HgZn5Te6 (R3), Br_Te center (site 2 of 4), substituted fraction x = 1/12; GGA-PBEsol (remark: doubtful); substitution energy E_sub 0.8 eV
NbCo2 (Fd-3m), Ru_Nb center, substituted fraction x = 1/8; HSE06 (remark: doubtful: it includes the strain energy of another functional's geometry); substitution energy E_sub -10.6 eV
Pd6NiCu (P4/mmm), Fe substituting for Ni, 1 in 4; r²SCAN+rVV10 (remark: doubtful: it includes the strain energy of another functional's geometry); substitution energy E_sub -0.8 eV
Cd3Hg2Se5 (Cm), P_Se center (site 3 of 5), substituted fraction x = 1/15; PET-OMat-S (machine-learned potential); substitution energy E_sub 1.5 eV
hexagonal WSi2 (P6222), Al_W center, substituted fraction x = 1/9; r²SCAN; substitution energy E_sub 3.1 eV
PtPd5GeSi2 (Amm2), Zn_Pd center (site 3 of 3), substituted fraction x = 1/20; GGA-PBEsol; substitution energy E_sub 0.6 eV
ZrRuP (P31m), As_P center (next to 3 Ru and 6 Zr), substituted fraction x = 1/9; r²SCAN; substitution energy E_sub 0.7 eV
AgNO3 (P21212), Pb substituting for Ag, 1 in 8; AM05 (remark: doubtful: it includes the strain energy of another functional's geometry); substitution energy E_sub -0.8 eV